Computed values

Within HSE06, the (100) surface of Ba2TaS2Se2 [I4/mmm] (11.9 Å film) is found to have an average DOS within approximately ±0.2 eV of the Fermi level of 0.291 states/eV per atom. Within PBEsol, Nb5Bi [Cmmm, No. 65] is found to have an average DOS within approximately ±0.2 eV of the Fermi level of 0.853 states/eV per atom. Within SOGGA, the (0 1 0) TaPt2Se3Te3 surface [Cm, No. 8] (5.8 Å thick film) is found to have an average DOS within approximately ±0.2 eV of the Fermi level of 0.516 states/eV per atom. Within PBEsol, the (1 1 0) PtNiZn3 surface [C2/c, No. 15] (8.2 Å thick film) is found to have an average DOS within approximately ±0.2 eV of the Fermi level of 0.374 states/eV per atom. the (11-20) Ta2MoCrN4 surface [P-6m2, No. 187] (5.7 Å thick film) was studied in HSE06, where its average DOS within approximately ±0.2 eV of the Fermi level equals 0.211 states/eV per atom and its degree of spin polarisation around EF equals 8.25 %. The (110) surface of RhCo4Al5 [P4/mmm] (8.1 Å film) was studied in r2SCAN+rVV10, where its average DOS within approximately ±0.2 eV of the Fermi level equals 0.557 states/eV per atom. Within PBEsol, the (1 0 0) CaAg2Ge2 surface [I4/mmm, No. 139] (6.4 Å thick film) (remark: doubtful) is found to have an average DOS within approximately ±0.2 eV of the Fermi level of 0.392 states/eV per atom. the (10-10) SrPd2Ga surface [P6_3/mmc, No. 194] (7.5 Å thick film) was studied in HSE06 (remark: doubtful), where its average DOS within approximately ±0.2 eV of the Fermi level equals 0.231 states/eV per atom. Within HSE06, NbAu4 [I4/m, No. 87] is found to have an average DOS within approximately ±0.2 eV of the Fermi level of 0.632 states/eV per atom. the (10-10) Y3Pt2AuZn3 surface [P-62m, No. 189] (18.9 Å thick film) was studied in OFR2, where its average DOS within approximately ±0.2 eV of the Fermi level equals 0.698 states/eV per atom. Within HSE12, the (1 1 0) ordered Fe2Ga0.5Al2.5 surface [P4/mmm, No. 123] (8.2 Å thick film) is found to have an average DOS within approximately ±0.2 eV of the Fermi level of 0.138 states/eV per atom, a degree of spin polarisation around EF of -2.67 % and a largest local magnetic moment (spin contribution) of 2.997 Bohr magnetons. A (100) film of Rh4NiZn (about 13 Å thick (on the ordered crystal's own axes)) was studied in r2SCAN, where its average DOS within approximately ±0.2 eV of the Fermi level equals 1.477 states/eV per atom. Within HSE06, the (0 0 1) Fe2IrRh6 surface [C2/m, No. 12] (12.9 Å thick film) is found to have an average DOS within approximately ±0.2 eV of the Fermi level of 0.666 states/eV per atom, a degree of spin polarisation around EF of -0.58 % and a largest local magnetic moment (spin contribution) of 3.652 Bohr magnetons. The (100) surface of Ni2HfGe2 [I4/mmm] (7.6 Å film) was studied in HISS, where its average DOS within approximately ±0.2 eV of the Fermi level equals 0.501 states/eV per atom. Mg4RhPd2Au [R-3m, No. 166] was studied in r2SCAN+SOC, where its average DOS within approximately ±0.2 eV of the Fermi level equals 0.397 states/eV per atom. the (1 0 0) VCoNi2Si5 surface [Imm2, No. 44] (3.8 Å thick film) was studied in vdW-DF3-opt2, where its average DOS within approximately ±0.2 eV of the Fermi level equals 0.601 states/eV per atom. the (11-20) IrCo surface [P-6m2, No. 187] (6.6 Å thick film) was studied in r2SCAN+rVV10, where its average DOS within approximately ±0.2 eV of the Fermi level equals 0.895 states/eV per atom, its degree of spin polarisation around EF equals -25.92 % and its largest local magnetic moment (spin contribution) equals 2.236 Bohr magnetons. CoCu2Al4 [C2/m, No. 12] was studied in rev-vdW-DF2, where its average DOS within approximately ±0.2 eV of the Fermi level equals 0.499 states/eV per atom. Within r2SCAN, the (11-20) Ru6Pt surface [R-3m, No. 166] (5.4 Å thick film) is found to have an average DOS within approximately ±0.2 eV of the Fermi level of 1.278 states/eV per atom. Within rev-vdW-DF2, Rh4Co5 [I4/mmm, No. 139] is found to have an average DOS within approximately ±0.2 eV of the Fermi level of 1.473 states/eV per atom, a degree of spin polarisation around EF of -13.16 % and a largest local magnetic moment (spin contribution) of 1.531 Bohr magnetons. Within r2SCAN, the (0 0 1) PtNi2 surface [I4_1/amd, No. 141] (22.0 Å thick film) is found to have an average DOS within approximately ±0.2 eV of the Fermi level of 1.106 states/eV per atom, a degree of spin polarisation around EF of -77.09 % and a largest local magnetic moment (spin contribution) of 0.943 Bohr magnetons. EuAuAs [P6_3/mmc, No. 194] was studied in PBEsol+U+SOC, where its average DOS within approximately ±0.2 eV of the Fermi level equals 0.092 states/eV per atom, its largest local magnetic moment (spin contribution) equals 6.695 Bohr magnetons and its maximum on-site orbital magnetic moment (absolute value) equals 0.030 Bohr magnetons. A two-dimensional structure of NbMoS4 [Cm, No. 8] (layer count 2) was studied in rev-vdW-DF2, where its average DOS within approximately ±0.2 eV of the Fermi level equals 0.560 states/eV per atom. the (1 1 0) Ta2MnRu surface [P4/mmm, No. 123] (8.7 Å thick film) was studied in PBEsol, where its average DOS within approximately ±0.2 eV of the Fermi level equals 0.683 states/eV per atom and its largest local magnetic moment (spin contribution) equals 0.000 Bohr magnetons. the (1 0 0) CaCoNiGe2 surface [I-4m2, No. 119] (7.9 Å thick film) was studied in HSE06, where its average DOS within approximately ±0.2 eV of the Fermi level equals 0.326 states/eV per atom, its degree of spin polarisation around EF equals 35.59 % and its largest local magnetic moment (spin contribution) equals 1.786 Bohr magnetons. Within rev-vdW-DF2, Ba4AgIn [P4/mmm, No. 123] is found to have an average DOS within approximately ±0.2 eV of the Fermi level of 1.152 states/eV per atom. YMn2PN [Cmcm, No. 63] was studied in SOGGA, where its average DOS within approximately ±0.2 eV of the Fermi level equals 0.863 states/eV per atom, its degree of spin polarisation around EF equals 19.61 % and its largest local magnetic moment (spin contribution) equals 1.656 Bohr magnetons. the (11-20) BaRh2Zn surface [R-3m, No. 166] (6.6 Å thick film) was studied in HSEsol, where its average DOS within approximately ±0.2 eV of the Fermi level equals 0.322 states/eV per atom. the (1 0 0) SrPd2Si2 surface [I4/mmm, No. 139] (4.3 Å thick film) was studied in AM05 (remark: doubtful), where its average DOS within approximately ±0.2 eV of the Fermi level equals 0.608 states/eV per atom. Within HSE06, a (110) slab of Fe4IrAl5 (thickness ≈ 8 Å, Ga substituted for the outermost Al) is found to have an average DOS within approximately ±0.2 eV of the Fermi level of 0.238 states/eV per atom, a degree of spin polarisation around EF of 15.34 % and a largest local magnetic moment (spin contribution) of 2.924 Bohr magnetons. Within SOGGA, the (10-10) surface of Sc2PdGa3 [P63/mmc] (4.6 Å film) is found to have an average DOS within approximately ±0.2 eV of the Fermi level of 1.016 states/eV per atom. Within HSE06, TiRu5Si4 [P4/mmm, No. 123] is found to have an average DOS within approximately ±0.2 eV of the Fermi level of 0.161 states/eV per atom.